First-principles data

Calculations on Fe substituting for Mo (next to 3 S, 2 Se and 1 Te) in a sheet of Mo2S2SeTe (12.5% Fe) with DFT (PBEsol) yield a net spin magnetic moment per cell of 2 μ_B and a max. atomic spin moment ms of 1.183 μ_B.
With optB86b-vdW, we obtain for a substitutional Ge impurity at the As site (site 2 of 6) in GaAl₅As₆ (Cm) (1 in 18) (remark: doubtful) a net spin magnetic moment per cell of 0.188 μ_B and a max. atomic spin moment ms of 0.026 μ_B.
Calculations on a substitutional C impurity at the N site in B1 ScN (1 in 16) with DFT-LDA (remark: doubtful) yield a net spin magnetic moment per cell of 0.497 μ_B and a max. atomic spin moment ms of 0.107 μ_B.
With WC, we obtain for a substitutional Sr impurity at the K site in KNaSe (F4̄3m) (25% Sr) (remark: doubtful) a net spin magnetic moment per cell of 0.480 μ_B and a max. atomic spin moment ms of 0.014 μ_B.
With DFT (PBEsol), we obtain for a substitutional vanadium impurity at the Hf site in Hf₂N₂S (P3̄m1) (1 in 12) (remark: doubtful: the moment doesn't fit the electron count, so bands are partly filled on this k-mesh) a net spin magnetic moment per cell of 0.754 μ_B and a max. atomic spin moment ms of 0.685 μ_B.
With HSE06 hybrid DFT, we obtain for I substituting for Te in a sheet of HfSeTe (14.3% I) (remark: doubtful) a net spin magnetic moment per cell of 1 μ_B and a max. atomic spin moment ms of 0.212 μ_B.
Calculations on a neutral S vacancy in Hf₃SSe₅ (P3m1) (63-atom cell) with r²SCAN+rVV10 (remark: doubtful) yield a net spin magnetic moment per cell of 0.005 μ_B.
Calculations on a substitutional Ta impurity at the W site in ordered W₀.₅Mo₀.₅O₃ (P4cc) (1 in 4) with HSE06 hybrid DFT (remark: doubtful: a missing or small moment may come from starting with too little spin, or none) yield a net spin magnetic moment per cell of 0.004 μ_B and a max. atomic spin moment ms of 0.001 μ_B.
With DFT-LDA, we obtain for a neutral Mo vacancy (next to 4 S and 2 Se) in ordered MoS₀.₅Se₁.₅ (Imm2) (24-atom cell) (remark: doubtful: the moment doesn't fit the electron count, so bands are partly filled on this k-mesh) a net spin magnetic moment per cell of 1.3 μ_B and a max. atomic spin moment ms of 0.251 μ_B.
Calculations on a neutral As vacancy in LiBeAs (P4/nmm) (48-atom cell) with r2SCAN meta-GGA (remark: doubtful) yield a net spin magnetic moment per cell of 0.921 μ_B.
With optB88-vdW, we obtain for Al substituting for Si (site 1 of 2) in GeSi3O8 (C2) (1 in 6) a net spin magnetic moment per cell of 1 μ_B and a max. atomic spin moment ms of 0.179 μ_B.
Calculations on a neutral Tl vacancy in Tl2SiF6 (Fm-3m) (36-atom cell) with LAK yield a net spin magnetic moment per cell of 1 μ_B and a max. atomic spin moment ms of 0.508 μ_B.